Compound	Case	Theory	Remark	+2/+1 trap level above the Si0.25Ge0.75 valence band edge [eV]	+2/0 trap level above the Si0.25Ge0.75 valence band edge [eV]	+1/0 trap level above the Si0.25Ge0.75 valence band edge [eV]
Ge dangling bond (backed by two Si and one Ge) with added OH near the interface of SiO2 on relaxed Si0.25Ge0.75(001)	distance from interface 1 into the Si0.25Ge0.75: 0.9 Å	HISS	one site in one model; one charge is only metastable; a lower structure may be missing; the passivant also bonds to other atoms; its rebonding leaves an atom further out short of a bond; the same calculation in HSE06 missed its lab check	-0.28	-0.41	-0.53